Simulation summary

Within r2SCAN, Al4Ba [I4/mmm, no. 139] (ε_biax = +0.75% in the (001) plane) is found to have a lowest optical phonon frequency at Γ (imaginary shown as negative) of 68.46 cm-1.
TiGeO4 [P-421m, no. 113] was studied in MACE-MPA-0 (machine-learned potential), where its V/N equals 10.2 A^3/atom.
Within optB88-vdW, Pt3Rh2Fe [P3m1, no. 156] is found to have a density of states N(E) averaged over approximately EF ± 0.2 eV of 1.417 states/eV per atom, a DOS spin polarization near EF of 3.30 % and a maximum site-projected spin moment of 2.677 μB.
Zn2PbMg3S6 [P1, no. 1] (using the Mg3HgZn2S6 cell parameters) was studied in PBEsol, where its computed electronic band gap equals 1.64 eV.
α-CF4 [C2/c] (+1.5% biaxial strain in the (001) plane) was studied in G0W0+BSE, where its exciton binding energy (lowest direct state) equals 3.633 eV, its lowest bright exciton energy equals 12.01 eV and its refractive index at 589 nm including excitonic effects equals 1.292.
ordered SrZnGe0.5Sn0.5 [P-6m2, no. 187] was studied in HSE06, where its density of states N(E) averaged over approximately EF ± 0.2 eV equals 0.172 states/eV per atom, its shear modulus (VRH average) equals 35.09 GPa, its E_VRH equals 83.08 GPa, its elastic stiffness coefficient c11 equals 115.1 GPa, its elastic stiffness coefficient c12 equals 24.05 GPa and its elastic stiffness coefficient c13 equals 20.66 GPa.
NiAu6V [P4/mmm, no. 123] was studied in r2SCAN, where its net magnetization equals 0.00 Bohr magnetons per atom.
Within HSEsol, CuNi2RuFe2 [C2, no. 5] (spin-parallel state) is found to have a computed electronic band gap of 0.00 eV.